Calculated properties

ωB97M-V//r²SCAN+rVV10 predicts that iPrOH adsorbed on bare β-Si3N4(0001) (coverage 0.67 per nm², intact) (remark: not checked against measurements; the surface is metastable, as it has a lower form; at best metastable, as a reacted form is lower in r2SCAN+rVV10) has an E_ads (negative for stable adsorption) of -0.82 eV.
optB88-vdW//rev-vdW-DF2 gives NbBr5/Si-terminated NbSi2(10-12) with an Cl precoverage of 7.8 nm⁻² (1.53 nm² cell) (remark: the same calculation in rev-vdW-DF2 missed its lab check on clean surfaces; the surface itself rearranges; an adsorbed state may be short-lived; the layer has a lower arrangement that the search missed) an adsorption energy (negative values indicate binding) of -0.68 eV.
RPBE//rev-vdW-DF2 gives H2O on Mo(321) at an initial Cp coverage of 2.4 nm⁻² (1.67 nm² cell) (remark: the same calculation in rev-vdW-DF2 missed its lab check on clean surfaces; the layer has a lower arrangement that the search missed) an adsorption energy (negative values indicate binding) of -0.01 eV.
RPBE-D3//r²SCAN+rVV10 predicts that Sn(NMe2)4 adsorbed on GaN(0001), with NH2 on three in four of the top Ga atoms and NH3 on the rest (coverage 0.95 per nm², intact) (remark: not checked against measurements; the slab has an unscreened polarization field) has an E_ads (negative for stable adsorption) of -0.67 eV.